According to DFT-HSE06, a Si dangling bond (backed by three Si) near the interface of SiO2 on Si(001) under 1.5% biaxial tension (0.9 Å from interface 2 on the Si side) (remark: one site in one model; this method failed its lab check) has a vertical level above valence band of Si (charge 0 to -1) of 1.07 eV, a relaxation energy after the vertical transition (charge 0 to -1) of 0.19 eV, a vertical level above valence band of Si (charge -1 to 0) of 0.58 eV, a relaxation energy after the vertical transition (charge -1 to 0) of 0.30 eV and a mass-weighted displacement ΔQ between the charge states (0/-1) of 2.3 amu^½ Å.